First-principles data

crystal & symmetry & system & method & remark & solution energy relative to the elemental solute [eV] \\
\hline
Y5Sn3 & P63/mcm & dilute S solute & r2SCAN & it replaces Sn; with a chemical potential of -2.31 eV for the replaced atom & -3.15 \\
TaMoN (tantalum molybdenum nitride) & P4/nmm, No. 129 & isolated Si impurity & r2SCAN & it replaces Mo; with a chemical potential of 0.0 eV for the replaced atom & 0.99 \\
NbO (niobium oxide) & Pm3̄m, No. 221 & isolated Sn impurity & r2SCAN & it replaces Nb; with a chemical potential of -0.38 eV for the replaced atom & 2.77 \\
monoclinic Ni₄B₃ & - & isolated Cu impurity & r2SCAN & it replaces Ni; with a chemical potential of -0.48 eV for the replaced atom & 0.35 \\
theta-CuAl₂ & I4/mcm, No. 140 & isolated Ag impurity & r2SCAN & it replaces Cu; with a chemical potential of -0.48 eV for the replaced atom & 0.52 \\
SrAl4 & I4/mmm & dilute S solute & r2SCAN & it replaces Al; with a chemical potential of -0.2 eV for the replaced atom & -1.06 \\
Ca₂RuO₄ (calcium ruthenium oxide) & P2₁/c, No. 14 & isolated Ta impurity & r2SCAN & it replaces Ru; with a chemical potential of -0.4 eV for the replaced atom & -7.26 \\
filled beta-Mn-type Mo₃Pd₂N & - & isolated V impurity & r2SCAN & it replaces Mo; with a chemical potential of -0.08 eV for the replaced atom & -0.65 \\